| Formula | Case | Theory | Effective coordination number of Ga | Mean bond length of Ga [Å] | Effective coordination number of Sn | Mean bond length of Sn [Å] | Effective coordination number of Sr | Mean bond length of Sr [Å] |
|---|---|---|---|---|---|---|---|---|
| GaN in the flat-layer P6_3/mmc-type hexagonal structure (planarity imposed), with Sr on 12.5% and Sn on 12.5% of cation sites | stress-free, Ga₃₆Sr₆Sn₆N₄₈ SQS supercell, one configuration | r2SCAN+rVV10 | 3.6 | 1.964 | 4.6 | 2.119 | 4.6 | 2.401 |